TaI₂ClF₆ (space group #9) was studied in rev-vdW-DF2, where its magnetic moment equals 0.00 μB/atom.
FeTlS₂ (space group #119) was studied in r2SCAN+rVV10, where its maximum atomic magnetic moment μ_max equals 3.36 Bohr magnetons, its μ_0M_s equals 0.00 T and its energy advantage of parallel spin alignment over the best alternative arrangement equals -499 meV per magnetic atom. In the lab, FeTlS2 (C2/m) shows an ordered moment of 1.85 μB (for Fe, moment perpendicular to chain).
TaH (space group #66) was studied in DFT (PBEsol), where its ρ(300 K) equals 8.9 uOhm cm.
NaAlS2 (space group R-3m) was studied in r2SCAN+rVV10, where its average volume per atom equals 17.7 Å^3/atom.
Within anisotropic Eliashberg theory in PBEsol, NbHfCN (space group #123) is found to have a Tc obtained by solving the anisotropic Eliashberg equations of 10.0 K.
Ca₂Na₂NCl₃ (space group #166) was studied in evGW0, where its calculated energy gap equals 4.10 eV.
Within Boltzmann equation in PET-MAD, on a structure that the potential relaxed and DFT didn't, PdPbF₄ (space group #140) (temperature: 300) is found to have an average phonon thermal conductivity at 300 K from Boltzmann transport with an ML potential of 1.87 W m-1 K-1, a largest eigenvalue of the κl tensor at 300 K (MLIP + BTE) of 2.16 W m-1 K-1, a MLIP-BTE phonon thermal conductivity at 300 K, minimised over all directions of 1.73 W m-1 K-1, a ratio of largest to smallest principal lattice thermal conductivity at 300 K from the phonon Boltzmann equation with a machine-learnt potential of 1.25, an average lattice thermal conductivity without isotope scattering at 300 K from the Boltzmann transport equation with a machine-learned interatomic potential of 1.88 W m-1 K-1 and a mean frequency-normalised phonon linewidth at 300 K from MLIP-based Boltzmann transport of 5.7 %.
Within r2SCAN+rVV10, ScAlO3 (space group R3c) is found to have a magnetic moment of 0.00 μB/atom.
Within r2SCAN meta-GGA, Be₂IrOsSi (space group #129) is found to have a magnetic moment of 0.00 μB/atom.
Within r2SCAN, on the structure from HSE06, LiBiNb2O7 (space group Aem2) is found to have an electronic contribution to the dielectric constant (r2SCAN) of 4.50.
Au₂YbKSb₂ (space group #164) was studied in r2SCAN+rVV10, where its theoretical density equals 8.50 g/cm^3, its energy relative to competing phases equals -35 meV/atom, its cohesive energy (E_coh) equals 3.46 eV/atom and its density of states at the Fermi energy equals 0.91 per eV per atom.
GeSiSbP₃ (space group #62) was studied in r2SCANh, where its average volume per atom equals 23.9 Å^3/atom.
InGaS2 (space group R3m) was studied in rev-vdW-DF2, where its magnetic moment equals 0.00 μB/atom.
YLiSe₂ (space group #166) (no spin) was studied in r2SCAN+rVV10, where its average volume per atom equals 22.8 Å^3/atom.
Within HSE06 hybrid DFT, TiAgO₂F (space group #46) is found to have a calculated direct band gap of 3.18 eV.
AgLiTe (space group #216) was studied in an optimally tuned hybrid (PBE-based, with a spin-orbit correction), where its calculated lowest direct band gap minus fundamental band gap from the optimally tuned hybrid equals 0.00 eV.